DFT results

* V3Co (space group #223), -1% (110) biaxial strain: HISS calculated electronic band gap 0.00 eV
* carbon tetrachloride (space group #43): HSE06+D3 calculated electronic band gap 6.18 eV